| compound | symmetry | case | functional | remark | ¹⁷⁷Hf HFC principal value A_ii (lowest in magnitude) [MHz] | intermediate-magnitude principal value of the ¹⁷⁷Hf hyperfine tensor [MHz] | largest-magnitude principal value of the ¹⁷⁷Hf hyperfine tensor [MHz] |
|---|---|---|---|---|---|---|---|
| monoclinic HfO2 | P21/c | Mg on Hf's site, charge -1, spin 1/2, about C1 symmetry, nucleus: Hf with 7 O at 2.04 to 2.23 Å, 2.23 Å from the atom with the most spin | HSE | this charge is never the stable one; the isotropic part lacks core polarization | -14.9 | -15.7 | -17.5 |